[r2SCAN+rVV10] 2H-WS2 (space group P63/mmc) doped with 2.3×10²¹ cm⁻³ iodine occupying 6.25% of the sulfur sites, bulk layered material, neutral dopants in a periodic supercell, r2SCAN+rVV10 lattice constants of the pristine host (remark: not checked against measurements; rough, as the carriers share unlike valleys): mean stress-free linear lattice strain = 1.252 %, lattice strain parallel to c on releasing the cell constraint = 2.985 %, strain normal to the c axis if the cell were allowed to relax = 0.385 %, fractional lattice constant change divided by dopant number density = 5.45 Å3, calculated band gap change due to dopant-induced lattice strain alone = 0.151 eV
[harmonic transition-state theory on RPBE//rev-vdW-DF2] N2O* → NO* + N* on Mo(110) precovered with 10.7 O/nm², surface cell area 1.12 nm² (remark: the layer rearranges into a higher form than its reference, and a lower one may exist; the layer has a lower arrangement that the search missed; the barrier may be far too high, as the path may not begin at the reactant's lowest pose; the barrier may be far too high, as the top wasn't joined to the reactant; no saddle, as the path falls straight to the products): log10 of the backward rate constant in site⁻¹ s⁻¹ at 300 °C and unit coverages = -9.3
[r²SCAN] zinc-blende InP [F-43m], Rh on In's site, in its lowest form at each charge (remark: the spin is unsure): minimum principal component of the elastic dipole tensor for q = 0 (positive = expansive) = -10.0 eV, middle principal value of the elastic dipole tensor P_ij at q = 0 (positive = expands the crystal) = -5.4 eV, largest eigenvalue of the defect force-dipole tensor at charge 0 (positive when the defect expands the lattice) = -5.4 eV
[optB86b-vdW on r2SCAN geometries] ZrC [Fm-3m], Na migration by the vacancy mechanism, on Zr's site, paired with a vacancy of Zr (remark: not checked against measurements): binding energy of the solute–vacancy pair (positive values mean binding) = 2.95 eV
[r2SCAN+rVV10] hydroxylated α-Al2O3(0001) slab bearing 15.3 bridging OH per square nanometer of surface, band of the wag of CH2 bonded to two C (mixed with the bend of CH bonded to two C and Ru; C-C stretch of CH bonded to two C and Ru; one mode per cell) at the reacting site after the step O-H* + Ru(EtCp)2 → O-Ru(EtCp)* + EtCpH, cell area 1.4 nm² (remark: such values missed their lab check in r2SCAN+rVV10; the product may have lower forms): harmonic frequency = 1329 cm^-1
[PBEsol on r2SCAN geometries] HfN [Fm-3m], substitutional Ru on the Hf site at the coherent (111) twin boundary with the mirror plane on the cation layer (remark: not checked against measurements; the reference site may not be converged; a lower structure may be missing): segregation energy at the site closest to the fault plane (negative = bound) = -0.426 eV
[ωB97M-V//ωB97X-D3(BJ)] gas-phase protonolysis Ir(hfac)(CO)2 + HI → IrI(CO)2 + Hhfac, Hhfac: hexafluoroacetylacetone (enol), hfac: hexafluoroacetylacetonate (remark: this method missed its lab check on activation energies; a far lower saddle may exist): singlet TS enthalpy at 298 K with respect to the isolated reactants (step 1 of 2) = 30.8 kJ/mol
[r2SCAN+rVV10] pristine bixbyite-type In2O3(111), Cl atom (in Cl4Ta; bonded to Ta; one of 2 alike) of reacted TaCl5 (split into Cl4Ta (on In and O) and Cl (on In)), 0.56 nm⁻² coverage (remark: other products may be lower): Cl–Ta bond length = 2.30 Å, height h above the top non-H atom of the adsorbate-free slab = 3.7 Å
[RPBE//rev-vdW-DF2] TaCl5 adsorbed on Si-terminated TaSi2(10-12) precovered with 6.5 CH3 per nm², 1.53 nm² cell (remark: a rough estimate, and no saddle; the path's top lies elsewhere): energy required to push the molecule through the adsorbed layer, relative to the gas = 2.06 eV
[optB88-vdW//rev-vdW-DF2] Ru(CO)4 on Ru/Si-terminated RuSi(110) (CsCl type) with 4.1 I/nm² precoverage, surface cell area 0.97 nm² (remark: the same calculation in rev-vdW-DF2 missed its lab check on clean surfaces; it may split as it lands): change in E_ads with respect to the pristine surface (positive = less strongly bound) = 0.90 eV
[HSE06 at r2SCAN's lattice] hafnon (HfSiO4), N atom occupying an O lattice site complexed with a vacant O site, charge +3, C1 symmetry, local vibrational mode: the highest of 2, an asymmetric O-N-Si stretch, in a phonon gap (remark: its lab check passed, but had no case like this): harmonic vibrational frequency = 830 cm^-1
[r2SCAN+rVV10] 1T-HfS2 [P-3m1], Te atom occupying a S lattice site: unpaired electron count at charge +1 = 1, unpaired electron count at charge 0 = 0.0
[transition-state theory on r2SCAN+rVV10] amorphous GeSe, reaction Ge-Ge + H2 → Ge-H + H-Ge of one molecule with one Ge-Ge bond, at one 2.52 Å bond picked as typical, with the attacked Ge bonded to 4 Ge, and the leaving Ge to 2 Se and 2 Ge at angles of 85°, 114° and 120° to the bond (remark: not checked against measurements; a learned potential made the glass; other bonds change too; the highest of 3 saddles; no tunnelling or back reaction): log₁₀ A (pre-exponential factor A in s⁻¹, with zero-point correction, 900 °C) = 12.2
[r2SCAN+rVV10] a (111) superlattice of perovskite BaTiO3 and BaZrO3, 1 and 1 cation planes in turn, stress-free, space group Fm-3m (remark: not checked against measurements): effective number of nearest neighbors around Zr = 6, maximum Zr displacement from the ideal position = 0.00 Å, mean bond distance around Ti = 1.982 Å, shortest bond distance involving titanium = 1.982 Å, effective number of nearest neighbors around Ti = 6, maximum Ti displacement from the ideal position = 0.00 Å
[r2SCAN+rVV10] As2Se3 glass, reaction Se-Se + HCl → Se-Cl + H-Se of one molecule with one Se-Se bond, at one typical 2.33 Å bond, attacked Se bonded to 1 Se and 1 As, leaving Se bonded to 1 Se and 1 As at 108° to the bond (remark: barely checked against measurements; a learned potential made the glass; probably about 0.2 eV too low, to judge by coupled cluster on molecules; the highest of 2 saddles; a higher saddle may lie on the way): energy of the transition state with respect to the separated reactants (free molecule and glass) = 1.03 eV, barrier height from the molecule's lowest-energy configuration adjacent to the bond = 1.33 eV
[r²SCAN] B1 MgO, F atom occupying an O lattice site complexed with a Na atom occupying a Mg lattice site, charge 0, atom: O with 5 Mg at 2.00 to 2.09 Å and 1 Na at 2.19 Å, 2.2 Å from the defect: ground-state Bader charge of O = -1.65 e, O Bader charge variation ΔQ with respect to the perfect lattice = 0.02 e
[r2SCAN+rVV10//rev-vdW-DF2] SiH4* → SiH3* + H* on Ni/Si-terminated NiSi(111) with 2.6 preadsorbed PF3 per nm², surface cell area 1.16 nm² (remark: not checked against measurements): surface reaction energy ΔE, each adsorbate in its own cell = -1.61 eV
[G0W0@ωB97X-D3(BJ)//ωB97X-D3(BJ)] gaseous SnCl2(CO), name: carbonyldichlorotin (remark: not checked against measurements): BE of occupied level 2 (levels counted from the highest, degeneracies grouped) = 11.1 eV, BE of occupied level 3 (levels counted from the highest, degeneracies grouped) = 11.4 eV, BE of occupied level 4 (levels counted from the highest, degeneracies grouped) = 11.6 eV, BE of occupied level 5 (levels counted from the highest, degeneracies grouped) = 12.0 eV, BE of occupied level 6 (levels counted from the highest, degeneracies grouped) = 12.7 eV, BE of occupied level 7 (levels counted from the highest, degeneracies grouped) = 14.7 eV
[transition-state theory with Eckart tunneling on PBE0-D3(BJ)//ωB97X-D3(BJ)] the gas-phase protolysis TaI5 + H2O2 → Ta(OOH)I4 + HI (remark: the same calculation in ωB97M-V missed its lab check on rates): log10 of the high-pressure-limit rate constant (cm³ molecule⁻¹ s⁻¹) at 100 °C = -18.3, log10 of the high-pressure-limit rate constant (cm³ molecule⁻¹ s⁻¹) at 200 °C = -17.6, log10 of the high-pressure-limit rate constant (cm³ molecule⁻¹ s⁻¹) at 300 °C = -17.0, log10 of the high-pressure-limit rate constant (cm³ molecule⁻¹ s⁻¹) at 400 °C = -16.6
[HSE] single Ni atom adsorbed on the S side of free-standing 2H Janus MoSSe monolayer (remark: such values missed their lab check): (0/1+) level relative to the valence band maximum = 1.04 eV, (0/1+) level's depth below the conduction band minimum = 1.06 eV, vacuum-aligned ε(+1/0) = -5.03 eV
[r2SCAN+rVV10] amorphous SiO2 with 4.1 OH/nm², band of the Hf-N stretch of N bonded to two C and Hf (mixed with the skeletal bend at N bonded to two C and Hf; N-C stretch of CH2 bonded to C and N; the lower in wavenumber of 2 such; 2 modes per cell) at the reacting site before the step O-H* + O-Hf(NEtMe)3* → (O)2Hf(NEtMe)2* + HNEtMe (earlier: Hf(NEtMe)4 binds at O-H and loses NEtMe as HNEtMe), cell area 1.5 nm² (remark: such values missed their lab check in r2SCAN+rVV10; one small patch, and a learned potential made the glass): intensity-weighted band center in the harmonic approximation = 515 cm^-1, harmonic frequency with H replaced by D = 464 cm^-1
[HSE06-D3(BJ)] pristine AlN(10-10), band of the antisymmetric C-H stretch of CH3 bonded to N (the highest in wavenumber of 3 such; one mode per cell) at the reacting site after the step Hf(NMe2)4 → Hf(NMe2)3* + NMe2*, cell area 0.9 nm² (remark: the product may have lower forms): mean bond length ⟨r⟩ of the stretching bonds = 1.091 Å
[GGA-PBEsol] O-deficient, Cr-doped monoclinic HfO2 (P21/c), 12.5% of cation sites holding Cr and 3.12% of O sites empty for charge neutrality, no applied stress, one SQS realization with cell contents Hf28Cr4O62 (remark: not checked against measurements): energy relative to the polar orthorhombic Pca2_1 phase = -63.4 meV per formula unit
[HSE06-D3(BJ)//r2SCAN+rVV10] bare r-TiO2(110) (r = rutile), reaction Ti(tfac)2* + Htfac(g) → Ti(tfac)3* + H* (on O) (tfac = trifluoroacetylacetonate) at a top Ti atom (originally bonded to 5 O), 1.15 nm² surface cell (remark: not checked against measurements; a state may be metastable; crowded by its periodic images; sensitive to the slab's thickness): energy of reaction for ligand uptake = -0.58 eV
[optB88-vdW//rev-vdW-DF2] Me-amd adsorbed on Si-terminated NiSi2(111) precovered with 15.6 Ni per nm², 1.15 nm² cell, Me-amd: N,N'-dimethylacetamidinate (remark: the same calculation in rev-vdW-DF2 missed its lab check on clean surfaces): formation energy E_f with respect to gaseous CH4, NH3 and H2 = 2.86 eV, change in E_ads with respect to the pristine surface (positive = less strongly bound) = -0.03 eV
[r2SCAN+rVV10] polar Pca2₁ HfO2 with cation-site fractions of 3.12% Ba and 6.25% Nb, zero pressure, single Hf29Nb2BaO64 SQS realization, uniform (no nucleation or domain walls) switching via Pbcm with through-plane O displacement past the cations (remark: not checked against measurements): polarization switching barrier = 143.4 meV per formula unit, energy difference between the reversed and initial states at fixed dopant positions = -1.2 meV per formula unit, spontaneous polarisation along c, taken as half the switched charge = 67.1 μC/cm2
[DD-r2SCAN] sinoite (Si2N2O), vanadium atom occupying a Si lattice site, most stable configuration of each charge state (remark: the supercell may bias an open shell's anisotropy; not checked against measurements): dE_f/dε_∥ ((001) biaxial strain, tension positive, charge state -1, E_F = E_VBM) = -218 meV/%, formation energy strain slope, uniaxial tension ∥ [100], q = -1, E_F − E_VBM = 0 = -123 meV/%
[RPBE] single Al adatom on Al(111) with 25% of the surface-layer atoms replaced by Pd (remark: not checked against measurements; the added element's arrangement is assumed): adatom migration barrier for hopping in the most favourable direction = 0.513 eV, adatom–substrate atom exchange barrier = 0.341 eV
[HISS] monoclinic HfO2 [P2_1/c], vacant Hf site complexed with a H interstitial defect, net magnetization 1 μB (q = 0), 0 μB (q = -1) (remark: such values missed their lab check): reorganization energy in charge state 0, from the optimized geometry of charge state -1 = 1.66 eV, Huang–Rhys factor in charge state 0, starting from the geometry of charge state -1 = 47, effective harmonic phonon energy of the q = 0 potential energy curve in the 0/-1 configuration coordinate diagram = 32 meV, reorganization energy in charge state -1, from the optimized geometry of charge state 0 = 1.71 eV, Huang–Rhys factor in charge state -1, starting from the geometry of charge state 0 = 48, effective harmonic phonon energy of the q = -1 potential energy curve in the 0/-1 configuration coordinate diagram = 32 meV
[ωB97M-V//ωB97X-D3(BJ)] gas-phase dissociative ionization e⁻ + SbH2(NHtBu) → SbH(NHtBu)⁺ + H + 2 e⁻ (remark: not checked against measurements): reaction threshold energy from thermochemistry at 0 K = 9.38 eV
[HISS] O vacancy near the amorphous La2O3/amorphous SiO2 interface, a-La2O3 side, 4.9 Å from interface 2, site with 4 La nearest neighbors (remark: one site in one model; shallow levels aren't counted; the defect moves or rebonds away from this site; a lower structure may be missing): q(E_F = E_VBM), a-La2O3 = 2 e, charge state of lowest formation energy at the conduction band minimum of amorphous La2O3 = 0.00 e
[HSE06 at r2SCAN's lattice] B4 ZnO, N atom occupying an O lattice site complexed with a Li interstitial defect, charge 0, Cs symmetry, local vibrational mode: the 3rd highest of 6, mainly a stretch of Zn-N (remark: its lab check passed, but had no case like this; may lie within the host's longitudinal optical band): harmonic vibrational frequency = 621 cm^-1